[r2SCAN+rVV10] a rearranged form of amorphous Si3N4 with F and NH, after replacing 5.2 N per nm² by 3 F each, 1.16 nm² cell (remark: a rebuilt layer, which a real surface needn't reach; from a provisional projection; one patch of a glass that a learned potential made): mean ICOHP of the intact back bonds to N before the modification (lifted surface Si bonded to 2 F of the added atoms) = -8.30 eV, mean ICOHP of the intact back bonds to N after the modification (lifted surface Si bonded to 2 F of the added atoms) = -8.38 eV